Relaxed structures from a DFT study of the reaction O-H* + Al(acac)3 → O-Al(acac)2* + Hacac (first ligand exchange) on α-cristobalite SiO2(101) with 4.9 single silanols per nm²

They can include metastable forms, forms that only their symmetry keeps from distorting, and reference structures, such as a clean host or a free molecule. Many lattices were held, and may come from another functional. Learned potentials proposed many of the starting structures, and made any amorphous part.

A slab (1 Al, 10 C, 29 H, 68 O and 32 Si atoms), relaxed in r2SCAN+rVV10 with the first 40 atoms held:
140
Lattice="12.8567 0 0 -2.0524 12.6918 0 0 0 27.5" pbc="T T F"
H 7.08 2.814 6
H 3.353 5.987 6
H -0.375 9.16 6
H 8.755 12.333 6
H 1.73 0.184 6.474
H 10.859 3.357 6.474
H 7.132 6.53 6.474
H 3.405 9.703 6.474
O 5.86 1.102 7.332
O 2.133 4.275 7.332
O 11.262 7.448 7.332
O 7.535 10.621 7.332
Si 6.589 2.542 7.355
Si 2.862 5.715 7.355
Si -0.866 8.888 7.355
Si 8.264 12.061 7.355
Si 2.254 0.295 7.843
O 9.267 0.518 7.773
Si 11.383 3.467 7.843
O 5.539 3.691 7.773
Si 7.656 6.64 7.843
O 1.812 6.864 7.773
Si 3.929 9.813 7.843
O 10.941 10.037 7.773
O 0 2.816 7.898
O 9.129 5.989 7.898
O 5.402 9.162 7.898
O 1.675 12.335 7.898
Si 5.232 0.017 8.345
O 2.383 1.84 8.29
Si 1.505 3.19 8.345
O 11.512 5.013 8.29
Si 10.634 6.363 8.345
O 7.785 8.186 8.29
Si 6.907 9.536 8.345
O 4.058 11.358 8.29
O 7.806 2.577 8.414
O 4.078 5.75 8.414
O 0.351 8.923 8.414
O 9.481 12.096 8.414
Si 9.109 1.721 8.853
O 10.409 2.68 8.865
Si 5.378 4.892 8.855
O 6.681 5.847 8.866
Si 1.65 8.065 8.855
O 2.956 9.017 8.866
Si 10.777 11.238 8.852
O -0.775 12.191 8.867
O 5.23 0.645 9.837
O 1.528 3.852 9.807
O 10.663 7.009 9.822
O 6.934 10.165 9.828
O 1.444 7.485 10.349
O 10.543 10.667 10.346
O 8.952 1.159 10.362
O 5.19 4.326 10.361
O 0.123 2.135 11.218
Si 0.861 3.58 11.24
O 9.172 5.344 11.205
Si 9.973 6.753 11.248
Si 4.583 0.391 11.301
O 5.454 8.524 11.258
Si 6.254 9.934 11.268
O 1.74 11.672 11.26
O -0.199 4.757 11.566
O 8.953 7.956 11.586
O 5.255 11.162 11.579
O 3.581 1.612 11.668
Si 9.417 1.388 11.899
Si 5.649 4.541 11.9
Si 1.907 7.694 11.89
Si 11.057 10.842 11.872
O -0.34 10.196 12.047
O 3.38 7.072 12.125
O 10.892 0.798 12.188
O 7.124 3.934 12.166
O 9.516 2.957 12.276
O 2.029 3.652 12.347
O 5.766 6.108 12.28
O 2.027 9.248 12.284
O -1.676 12.402 12.281
O 5.769 0.411 12.407
Si 12.459 1.121 12.38
Si 8.67 4.326 12.367
O 11.122 6.743 12.39
Si 4.914 7.479 12.382
O 7.415 9.943 12.397
Si 1.188 10.636 12.399
Si -0.406 5.874 12.72
Si 8.731 9.072 12.74
O 8.354 0.615 12.837
Si 3.32 2.77 12.775
O 0.855 6.877 12.82
O 10.01 10.057 12.837
Si 5.062 12.269 12.751
O 4.612 3.75 12.858
O -0.103 1.831 13.824
O 8.911 5.049 13.818
O 1.372 11.32 13.812
O 5.087 8.164 13.854
H 0.837 1.846 14.09
H 9.829 5.019 14.13
O -0.747 5.124 14.132
O 2.866 2.171 14.205
H -0.409 4.224 14.231
H 8.617 7.377 14.19
H 6.001 8.283 14.151
O 8.414 8.322 14.157
H 4.539 10.679 14.21
O 4.966 11.544 14.199
H 11.3 7.956 14.494
H 3.386 1.48 14.683
H 6.098 2.044 14.845
Al 1.192 11.358 15.532
O 4.158 0.339 15.622
C 11.487 8.08 15.567
O 0.319 9.714 15.632
H -0.579 7.383 15.846
C -0.922 9.485 15.781
H 12.309 0.861 15.948
C 5.792 2.018 15.898
H 5.009 2.772 16.012
H 10.559 7.857 16.092
C 11.005 10.485 16.115
C 5.254 0.661 16.202
H 9.964 10.211 16.227
O -0.261 12.234 16.178
C -1.473 11.801 16.327
H 6.651 2.27 16.518
O 2.464 10.639 16.612
C 12.444 0.135 16.757
H 9.427 12.384 17.002
C 3.891 12.472 17.038
H 4.708 9.402 17.245
C 3.511 11.141 17.165
H 6.862 0.11 17.5
H -0.02 0.68 17.619
C 4.345 10.171 17.934
H 5.191 10.647 18.425
H 3.721 9.66 18.673

A slab (1 Al, 10 C, 29 H, 68 O and 32 Si atoms), relaxed in r2SCAN+rVV10 with the first 40 atoms held:
140
Lattice="12.8567 0 0 -2.0524 12.6918 0 0 0 27.5" pbc="T T F"
H 7.08 2.814 6
H 3.353 5.987 6
H -0.375 9.16 6
H 8.755 12.333 6
H 1.73 0.184 6.474
H 10.859 3.357 6.474
H 7.132 6.53 6.474
H 3.405 9.703 6.474
O 5.86 1.102 7.332
O 2.133 4.275 7.332
O 11.262 7.448 7.332
O 7.535 10.621 7.332
Si 6.589 2.542 7.355
Si 2.862 5.715 7.355
Si -0.866 8.888 7.355
Si 8.264 12.061 7.355
Si 2.254 0.295 7.843
O 9.267 0.518 7.773
Si 11.383 3.467 7.843
O 5.539 3.691 7.773
Si 7.656 6.64 7.843
O 1.812 6.864 7.773
Si 3.929 9.813 7.843
O 10.941 10.037 7.773
O 0 2.816 7.898
O 9.129 5.989 7.898
O 5.402 9.162 7.898
O 1.675 12.335 7.898
Si 5.232 0.017 8.345
O 2.383 1.84 8.29
Si 1.505 3.19 8.345
O 11.512 5.013 8.29
Si 10.634 6.363 8.345
O 7.785 8.186 8.29
Si 6.907 9.536 8.345
O 4.058 11.358 8.29
O 7.806 2.577 8.414
O 4.078 5.75 8.414
O 0.351 8.923 8.414
O 9.481 12.096 8.414
Si 9.109 1.721 8.854
O 10.408 2.679 8.865
Si 5.377 4.893 8.855
O 6.682 5.847 8.866
Si 1.649 8.065 8.855
O 2.955 9.017 8.866
Si 10.778 11.238 8.853
O -0.775 12.192 8.866
O 5.228 0.644 9.838
O 1.526 3.858 9.804
O 10.666 7.006 9.823
O 6.937 10.162 9.83
O 1.44 7.485 10.349
O 10.551 10.668 10.347
O 8.949 1.161 10.364
O 5.187 4.33 10.361
O 0.111 2.146 11.211
Si 0.852 3.59 11.234
O 9.166 5.348 11.206
Si 9.97 6.756 11.247
Si 4.581 0.396 11.303
O 5.44 8.527 11.25
Si 6.25 9.932 11.266
O 1.735 11.678 11.271
O -0.207 4.769 11.556
O 8.951 7.963 11.573
O 5.258 11.165 11.571
O 3.583 1.62 11.666
Si 9.411 1.39 11.901
Si 5.642 4.548 11.901
Si 1.899 7.696 11.89
Si 11.055 10.851 11.877
O 3.371 7.071 12.126
O -0.342 10.209 12.069
O 10.886 0.805 12.191
O 7.115 3.94 12.17
O 9.505 2.96 12.28
O 2.02 3.661 12.341
O 5.76 6.116 12.281
O 2.021 9.25 12.284
O -1.68 12.414 12.277
O 5.77 0.413 12.407
Si 12.453 1.132 12.377
Si 8.662 4.33 12.368
O 11.111 6.749 12.397
Si 4.904 7.485 12.378
O 7.403 9.925 12.404
Si 1.19 10.641 12.411
Si -0.418 5.879 12.718
Si 8.735 9.07 12.736
Si 5.06 12.266 12.748
O 8.351 0.613 12.841
Si 3.31 2.779 12.769
O 0.846 6.881 12.823
O 9.997 10.073 12.834
O 4.601 3.761 12.859
O -0.104 1.847 13.818
O 8.9 5.057 13.819
O 5.073 8.177 13.848
O 1.391 11.316 13.826
H 0.838 1.866 14.079
H 9.817 5.029 14.131
O -0.753 5.116 14.124
H 8.587 7.346 14.149
H 5.985 8.295 14.149
O 2.848 2.177 14.196
H -0.417 4.213 14.214
O 8.456 8.305 14.155
H 4.559 10.647 14.184
O 4.959 11.525 14.189
H 3.377 1.494 14.677
H 6.054 2.176 14.774
H 10.814 7.888 15.167
H -0.321 7.411 15.343
O 4.201 0.391 15.597
Al 1.296 11.378 15.553
O 0.498 9.7 15.732
C 5.761 2.147 15.831
C -1.134 7.998 15.764
H 12.365 0.771 15.886
H 4.946 2.866 15.947
C -0.739 9.435 15.853
C 11.145 10.415 16.111
C 5.291 0.77 16.156
H 10.11 10.108 16.195
O -0.178 12.213 16.206
C -1.381 11.745 16.318
H 6.615 2.444 16.438
O 2.632 10.725 16.599
C 12.489 0.052 16.702
H 11.501 7.616 16.766
H 9.476 12.274 16.912
C 3.981 12.623 16.988
C 3.665 11.277 17.129
H 4.94 9.594 17.193
H 6.946 0.307 17.429
H -0.026 0.612 17.577
C 4.558 10.351 17.885
H 5.395 10.868 18.353
H 3.976 9.818 18.642

A slab (1 Al, 10 C, 29 H, 68 O and 32 Si atoms), relaxed in r2SCAN+rVV10 with the first 40 atoms held:
140
Lattice="12.8567 0 0 -2.0524 12.6918 0 0 0 27.5" pbc="T T F"
H 7.08 2.814 6
H 3.353 5.987 6
H -0.375 9.16 6
H 8.755 12.333 6
H 1.73 0.184 6.474
H 10.859 3.357 6.474
H 7.132 6.53 6.474
H 3.405 9.703 6.474
O 5.86 1.102 7.332
O 2.133 4.275 7.332
O 11.262 7.448 7.332
O 7.535 10.621 7.332
Si 6.589 2.542 7.355
Si 2.862 5.715 7.355
Si -0.866 8.888 7.355
Si 8.264 12.061 7.355
Si 2.254 0.295 7.843
O 9.267 0.518 7.773
Si 11.383 3.467 7.843
O 5.539 3.691 7.773
Si 7.656 6.64 7.843
O 1.812 6.864 7.773
Si 3.929 9.813 7.843
O 10.941 10.037 7.773
O 0 2.816 7.898
O 9.129 5.989 7.898
O 5.402 9.162 7.898
O 1.675 12.335 7.898
Si 5.232 0.017 8.345
O 2.383 1.84 8.29
Si 1.505 3.19 8.345
O 11.512 5.013 8.29
Si 10.634 6.363 8.345
O 7.785 8.186 8.29
Si 6.907 9.536 8.345
O 4.058 11.358 8.29
O 7.806 2.577 8.414
O 4.078 5.75 8.414
O 0.351 8.923 8.414
O 9.481 12.096 8.414
Si 10.778 11.239 8.848
Si 9.106 1.718 8.853
O 10.407 2.677 8.865
Si 5.376 4.892 8.861
O 6.683 5.843 8.868
Si 1.65 8.07 8.854
O 2.958 9.016 8.867
O -0.773 12.192 8.866
O 5.286 0.648 9.824
O 1.537 3.839 9.82
O 10.631 6.974 9.843
O 6.962 10.157 9.824
O 8.925 1.131 10.347
O 10.555 10.669 10.341
O 5.16 4.353 10.373
O 1.426 7.55 10.371
O 0.048 2.175 11.2
O 1.776 11.649 11.212
Si 4.623 0.371 11.263
Si 0.857 3.578 11.253
O 9.178 5.36 11.34
Si 9.981 6.768 11.306
O 5.495 8.498 11.259
Si 6.278 9.923 11.258
O 5.25 11.136 11.519
O 3.587 1.578 11.562
O -0.142 4.796 11.601
O 8.995 7.999 11.644
Si 9.378 1.336 11.888
Si 5.62 4.519 11.921
Si 1.918 7.728 11.903
Si 11.068 10.884 11.86
O -0.321 10.246 12.038
O 7.091 3.897 12.133
O 3.39 7.1 12.081
O 10.864 0.752 12.151
O -1.648 12.454 12.228
Si 12.414 1.132 12.347
O 9.47 2.904 12.267
O 5.763 0.378 12.405
O 2.012 3.55 12.386
Si 8.63 4.276 12.42
O 5.716 6.071 12.373
O 11.161 6.764 12.417
Si 4.929 7.481 12.393
O 2.032 9.275 12.386
O 7.424 9.953 12.397
Si 1.201 10.668 12.372
Si 3.329 2.672 12.723
Si 5.036 12.182 12.747
O 8.345 0.526 12.827
Si -0.372 5.904 12.762
Si 8.767 9.134 12.789
O 10.035 10.135 12.848
O 4.58 3.691 12.856
O 0.886 6.921 12.858
O -0.186 1.828 13.807
O 1.302 11.475 13.78
O 8.763 4.857 13.933
O 5.165 8.154 13.861
H 5.012 9.111 13.932
H 3.21 0.933 14.124
H 0.735 1.794 14.111
O 2.976 1.877 14.107
O 4.825 11.337 14.079
H -0.44 4.223 14.231
O -0.647 5.166 14.186
H 9.608 5.247 14.187
O 8.594 8.477 14.26
H 7.716 8.124 14.442
H 1.921 11.175 14.485
H 1.254 8.597 14.922
H 10.453 0.706 15.04
H 9.971 2.424 15.173
C 9.921 1.441 15.644
H 7.71 2.989 15.81
O 2.958 10.635 15.773
Al 4.646 11.556 15.801
C 8.512 0.997 15.851
C 7.472 1.939 15.926
H 4.284 2.47 15.874
C 1.271 8.981 15.949
H 0.541 9.791 16.002
O 6.27 12.439 16.005
C 6.173 1.57 16.242
O 5.775 0.336 16.319
C 2.64 9.488 16.255
C 5.136 2.595 16.547
H 5.529 3.607 16.458
H 10.429 1.496 16.613
H 0.983 8.166 16.612
O 5.321 10.245 16.851
C 3.53 8.718 17.006
C 4.838 9.123 17.25
H 6.606 7.968 17.327
H 3.202 7.755 17.373
H 4.768 2.43 17.564
C 5.789 8.252 17.998
H 5.313 7.353 18.387
H 6.238 8.823 18.814

A slab (1 Al, 10 C, 29 H, 68 O and 32 Si atoms), relaxed in r2SCAN+rVV10 with the first 40 atoms held:
140
Lattice="12.8567 0 0 -2.0524 12.6918 0 0 0 27.5" pbc="T T F"
H 7.08 2.814 6
H 3.353 5.987 6
H -0.375 9.16 6
H 8.755 12.333 6
H 1.73 0.184 6.474
H 10.859 3.357 6.474
H 7.132 6.53 6.474
H 3.405 9.703 6.474
O 5.86 1.102 7.332
O 2.133 4.275 7.332
O 11.262 7.448 7.332
O 7.535 10.621 7.332
Si 6.589 2.542 7.355
Si 2.862 5.715 7.355
Si -0.866 8.888 7.355
Si 8.264 12.061 7.355
Si 2.254 0.294 7.843
O 9.266 0.518 7.774
Si 11.383 3.467 7.843
O 5.539 3.691 7.774
Si 7.656 6.64 7.843
O 1.812 6.864 7.774
Si 3.929 9.813 7.843
O 10.942 10.037 7.774
O 0 2.816 7.898
O 9.129 5.989 7.898
O 5.402 9.162 7.898
O 1.675 12.335 7.898
Si 5.232 0.017 8.345
O 2.383 1.84 8.29
Si 1.505 3.19 8.345
O 11.512 5.013 8.29
Si 10.634 6.363 8.345
O 7.785 8.186 8.29
Si 6.907 9.536 8.345
O 4.058 11.358 8.29
O 7.806 2.577 8.414
O 4.078 5.75 8.414
O 0.351 8.923 8.414
O 9.48 12.096 8.414
Si 9.107 1.718 8.857
O 10.407 2.676 8.867
Si 5.376 4.893 8.856
O 6.681 5.847 8.867
Si 1.649 8.064 8.851
O 2.954 9.017 8.867
Si 10.785 11.24 8.853
O -0.774 12.2 8.865
O 5.215 0.672 9.821
O 1.536 3.873 9.797
O 10.626 6.997 9.833
O 6.946 10.16 9.828
O 1.425 7.476 10.337
O 8.939 1.135 10.36
O 5.179 4.334 10.362
O 10.626 10.672 10.359
O 0.087 2.191 11.187
Si 0.846 3.624 11.222
Si 4.579 0.441 11.287
O 9.16 5.382 11.302
Si 9.966 6.788 11.289
O 5.434 8.565 11.29
Si 6.265 9.957 11.27
O 1.773 11.701 11.295
O -0.2 4.811 11.538
O 5.276 11.204 11.542
O 8.976 8.017 11.636
O 3.558 1.64 11.657
Si 9.416 1.367 11.893
Si 5.644 4.546 11.901
Si 1.923 7.679 11.865
Si -1.742 10.904 11.889
O 3.392 7.039 12.06
O 10.899 0.79 12.166
O 9.498 2.939 12.242
O 7.106 3.911 12.153
O 2.071 9.239 12.237
O -0.286 10.279 12.179
O -1.628 12.477 12.246
O 2.006 3.682 12.338
O 5.773 6.112 12.289
O 5.794 0.504 12.359
Si 12.455 1.166 12.351
Si 8.649 4.304 12.404
O 11.144 6.788 12.403
Si 4.914 7.475 12.379
O 7.418 9.971 12.404
Si 1.279 10.64 12.433
Si -0.396 5.903 12.72
Si 5.039 12.297 12.716
Si 3.295 2.8 12.764
O 0.876 6.897 12.827
Si 8.771 9.159 12.777
O 10.037 10.159 12.838
O 8.385 0.568 12.862
O 4.592 3.769 12.859
O -0.124 1.886 13.794
O 8.823 4.907 13.903
O 5.15 8.069 13.878
O 1.64 11.262 13.857
H 4.972 9.007 14.026
H 0.813 1.899 14.072
O -0.707 5.128 14.121
O 4.726 11.51 14.113
O 2.828 2.192 14.188
H -0.43 4.202 14.173
H 9.73 5.075 14.193
H 3.766 11.392 14.214
O 8.637 8.517 14.262
H 7.867 7.954 14.406
H 3.349 1.516 14.681
H 11.191 7.856 14.663
H 6.023 2.165 14.886
Al 1.223 11.371 15.548
O 4.13 0.391 15.643
C -1.206 7.988 15.649
O 0.408 9.706 15.617
H -0.33 7.346 15.718
H 12.24 0.727 15.752
C -0.819 9.418 15.794
C 5.696 2.135 15.933
H 4.882 2.859 16.023
C 11.066 10.387 16.1
O -0.291 12.217 16.053
C 5.204 0.762 16.24
H 10.04 10.065 16.223
C -1.483 11.729 16.229
H 10.892 7.701 16.379
C 12.379 0.035 16.589
H 6.531 2.426 16.568
O 2.47 10.732 16.707
H 9.376 12.251 16.825
C 3.853 12.606 17.099
C 3.493 11.273 17.269
H 12.721 0.63 17.441
H 4.757 9.591 17.449
H 6.802 0.281 17.579
C 4.317 10.351 18.103
H 5.112 10.87 18.636
H 3.671 9.823 18.809

A slab (1 Al, 10 C, 29 H, 68 O and 32 Si atoms), relaxed in r2SCAN+rVV10 with the first 40 atoms held:
140
Lattice="12.8567 0 0 -2.0524 12.6918 0 0 0 27.5" pbc="T T F"
H 7.08 2.814 6
H 3.353 5.987 6
H -0.375 9.16 6
H 8.755 12.333 6
H 1.73 0.184 6.474
H 10.859 3.357 6.474
H 7.132 6.53 6.474
H 3.405 9.703 6.474
O 5.86 1.102 7.332
O 2.133 4.275 7.332
O 11.262 7.448 7.332
O 7.535 10.621 7.332
Si 6.589 2.542 7.355
Si 2.862 5.715 7.355
Si -0.866 8.888 7.355
Si 8.264 12.061 7.355
Si 2.254 0.295 7.843
O 9.267 0.518 7.773
Si 11.383 3.467 7.843
O 5.539 3.691 7.773
Si 7.656 6.64 7.843
O 1.812 6.864 7.773
Si 3.929 9.813 7.843
O 10.941 10.037 7.773
O 0 2.816 7.898
O 9.129 5.989 7.898
O 5.402 9.162 7.898
O 1.675 12.335 7.898
Si 5.232 0.017 8.345
O 2.383 1.84 8.29
Si 1.505 3.19 8.345
O 11.512 5.013 8.29
Si 10.634 6.363 8.345
O 7.785 8.186 8.29
Si 6.907 9.536 8.345
O 4.058 11.358 8.29
O 7.806 2.577 8.414
O 4.078 5.75 8.414
O 0.351 8.923 8.414
O 9.481 12.096 8.414
Si 9.107 1.718 8.856
O 10.407 2.677 8.867
Si 5.377 4.893 8.856
O 6.681 5.847 8.867
Si 1.649 8.064 8.85
O 2.954 9.017 8.867
Si 10.785 11.24 8.853
O -0.774 12.199 8.865
O 5.214 0.67 9.822
O 1.536 3.87 9.798
O 10.626 6.997 9.833
O 6.947 10.158 9.828
O 1.424 7.476 10.337
O 8.936 1.137 10.359
O 5.179 4.335 10.363
O 10.625 10.67 10.358
O 0.092 2.182 11.185
Si 0.849 3.616 11.223
Si 4.58 0.435 11.288
O 9.165 5.376 11.299
Si 9.967 6.784 11.289
O 5.438 8.559 11.292
Si 6.267 9.953 11.27
O 1.777 11.693 11.297
O -0.2 4.799 11.544
O 5.275 11.198 11.542
O 8.975 8.009 11.641
O 3.557 1.631 11.661
Si 9.415 1.364 11.892
Si 5.645 4.543 11.902
Si 1.923 7.675 11.865
Si -1.743 10.898 11.888
O 3.393 7.036 12.058
O 10.899 0.786 12.16
O 9.499 2.934 12.248
O 7.108 3.91 12.152
O 2.07 9.233 12.245
O -0.286 10.273 12.175
O -1.628 12.471 12.249
Si 12.455 1.16 12.349
O 2.008 3.673 12.341
O 5.772 6.108 12.296
O 5.795 0.499 12.36
Si 8.651 4.301 12.404
O 11.148 6.783 12.4
Si 4.914 7.472 12.381
O 7.42 9.969 12.403
Si 1.277 10.635 12.435
Si -0.394 5.896 12.722
Si 5.04 12.292 12.715
Si 3.298 2.793 12.767
O 0.88 6.888 12.826
Si 8.77 9.153 12.778
O 10.038 10.151 12.838
O 8.386 0.562 12.86
O 4.595 3.762 12.859
O -0.127 1.882 13.792
O 8.826 4.91 13.9
O 5.146 8.068 13.879
O 1.632 11.258 13.86
H 4.969 9.007 14.023
H 0.809 1.895 14.071
O -0.707 5.128 14.126
O 4.726 11.502 14.111
O 2.835 2.188 14.193
H -0.434 4.202 14.179
H 9.734 5.081 14.186
H 3.765 11.389 14.214
O 8.629 8.516 14.264
H 7.859 7.953 14.403
H 11.293 7.884 14.583
H 3.356 1.513 14.687
H 6.016 2.16 14.895
C -1.269 8.029 15.629
O 0.371 9.718 15.616
Al 1.215 11.367 15.551
O 4.138 0.379 15.65
H 12.241 0.766 15.764
H -0.433 7.364 15.842
C -0.862 9.45 15.793
C 5.716 2.109 15.949
H 4.91 2.837 16.076
C 11.041 10.432 16.109
O -0.286 12.237 16.059
C 5.22 0.734 16.241
H 10.715 7.781 16.233
H 10.011 10.127 16.237
C -1.484 11.769 16.242
C 12.396 0.09 16.611
H 6.569 2.381 16.568
O 2.458 10.708 16.703
H 9.395 12.319 16.876
C 3.871 12.562 17.083
C 3.497 11.233 17.25
H -0.092 0.698 17.441
H 4.741 9.532 17.399
H 6.831 0.223 17.552
C 4.326 10.297 18.064
H 5.139 10.804 18.58
H 3.689 9.776 18.783

A free molecule (5 C, 8 H and 2 O atoms), relaxed in r2SCAN+rVV10:
15
pbc="F F F"
H -1.415 0.229 -1.245
C 0.041 -2.512 -0.402
C -0.325 -1.074 -0.484
O -1.297 -0.798 -1.322
C 0.285 -0.079 0.248
C -0.152 1.272 0.097
C 0.508 2.369 0.88
O -1.08 1.573 -0.694
H 0.324 -2.876 -1.393
H 0.861 -2.678 0.295
H -0.829 -3.093 -0.084
H 1.082 -0.327 0.934
H 1.192 1.993 1.64
H 1.063 3.008 0.187
H -0.259 2.993 1.343

A slab (1 Al, 15 C, 37 H, 70 O and 32 Si atoms), relaxed in r2SCAN+rVV10 with the first 40 atoms held:
155
Lattice="12.8567 0 0 -2.0524 12.6918 0 0 0 27.5" pbc="T T F"
H 7.08 2.814 6
H 3.353 5.987 6
H -0.375 9.16 6
H 8.755 12.333 6
H 1.73 0.184 6.474
H 10.859 3.357 6.474
H 7.132 6.53 6.474
H 3.405 9.703 6.474
O 5.86 1.102 7.332
O 2.133 4.275 7.332
O 11.262 7.448 7.332
O 7.535 10.621 7.332
Si 6.589 2.542 7.355
Si 2.862 5.715 7.355
Si -0.866 8.888 7.355
Si 8.264 12.061 7.355
Si 2.254 0.294 7.843
O 9.266 0.518 7.774
Si 11.383 3.467 7.843
O 5.539 3.691 7.774
Si 7.656 6.64 7.843
O 1.812 6.864 7.774
Si 3.929 9.813 7.843
O 10.942 10.037 7.774
O 0 2.816 7.898
O 9.129 5.989 7.898
O 5.402 9.162 7.898
O 1.675 12.335 7.898
Si 5.232 0.017 8.345
O 2.383 1.84 8.29
Si 1.505 3.19 8.345
O 11.512 5.013 8.29
Si 10.634 6.363 8.345
O 7.785 8.186 8.29
Si 6.907 9.536 8.345
O 4.058 11.358 8.29
O 7.806 2.577 8.414
O 4.078 5.75 8.414
O 0.351 8.923 8.414
O 9.48 12.096 8.414
Si 1.651 8.058 8.849
Si 9.109 1.72 8.852
O 10.408 2.678 8.866
Si 5.375 4.893 8.852
O 6.68 5.847 8.866
O 2.948 9.024 8.864
Si 10.784 11.241 8.854
O -0.771 12.197 8.865
O 1.541 3.909 9.778
O 10.624 7.002 9.832
O 6.932 10.2 9.813
O 5.196 0.584 9.866
O 1.473 7.4 10.311
O 8.94 1.143 10.353
O 5.177 4.313 10.35
O 10.625 10.693 10.367
O 0.1 2.237 11.146
Si 0.833 3.683 11.196
O 5.372 8.652 11.24
O 9.097 5.461 11.315
Si 9.949 6.839 11.289
Si 6.234 10.026 11.251
Si 4.593 0.513 11.363
O -0.231 4.855 11.507
O 3.653 1.803 11.615
O 8.995 8.102 11.607
O 5.269 11.284 11.557
O 1.646 11.877 11.594
Si 1.931 7.702 11.838
Si 9.417 1.431 11.876
Si 5.646 4.597 11.875
Si 11.063 10.961 11.906
O 2.005 9.306 11.992
O 3.408 7.116 12.128
O 10.903 0.864 12.157
O 9.501 3.012 12.178
O 7.084 3.931 12.167
O 5.811 6.179 12.15
O -1.646 12.538 12.237
Si 12.458 1.241 12.329
O 1.994 3.778 12.312
Si 4.955 7.532 12.336
O -0.364 10.31 12.259
O 5.798 0.531 12.447
Si 8.625 4.35 12.401
O 11.114 6.812 12.415
O 7.376 10.006 12.389
Si 1.202 10.609 12.484
Si 3.296 2.92 12.734
Si -0.409 5.942 12.7
O 0.855 6.948 12.787
Si 8.732 9.208 12.769
O 9.957 10.258 12.848
Si 5.071 12.344 12.772
O 8.39 0.662 12.858
O 4.559 3.929 12.88
O -0.112 2.011 13.742
O 5.374 8.067 13.82
O 8.793 4.91 13.914
H 0.815 1.978 14.048
O 2.818 2.252 14.129
H -0.443 4.215 14.119
O -0.648 5.161 14.11
H 5.106 8.961 14.071
O 1.607 10.776 14.071
H 9.682 5.169 14.19
O 8.571 8.539 14.237
O 4.959 11.528 14.163
H 7.715 8.114 14.385
H 2.103 9.85 14.369
H 3.316 1.505 14.536
O 2.52 8.561 14.584
H 9.664 12.083 14.607
H 2.567 6.102 14.65
H 4.174 11.509 14.738
H 6.352 1.727 14.861
H 5.131 2.944 15.168
O 4.165 0.423 15.476
C 3.067 6.477 15.542
H 4.1 6.119 15.56
H 0.063 7.307 15.598
C 3.05 7.98 15.562
O -0.369 12.081 15.571
C 10.111 12.21 15.598
C 5.748 2.18 15.652
C -1.471 11.43 15.685
H 12.344 0.578 15.761
H 10.335 9.579 15.837
C -1.549 10.05 15.892
Al 1.349 11.434 15.909
C -0.437 9.27 16.196
O 3.13 10.872 16.166
C 4.878 1.146 16.284
H 11.274 7.442 16.253
H 9.386 11.825 16.318
H 6.4 2.663 16.379
H 2.569 6.087 16.435
C -0.557 7.791 16.36
O 0.736 9.755 16.365
C 3.682 8.622 16.66
C 3.741 9.981 16.882
H -0.156 7.493 17.333
H 4.209 7.979 17.355
H 5.264 11.28 17.582
C 4.823 1.026 17.667
O 1.21 11.955 17.721
C 4.588 10.524 17.993
C 3.95 0.143 18.321
H 5.421 1.703 18.262
H 5.164 9.75 18.497
H 3.951 11.036 18.721
C 3.773 0.218 19.806
H 2.739 0.505 20.02
H 1.868 11.918 20.24
H 4.448 0.934 20.274
